DFT results

crystal	symmetry	system	method	remark	formation energy with the Fermi level at midgap [eV]
1T-HfS2	P-3m1	S vacancy, in the growth that favours it most	r2SCAN+rVV10 with HSE06 band edges	further charges may be stable	0.93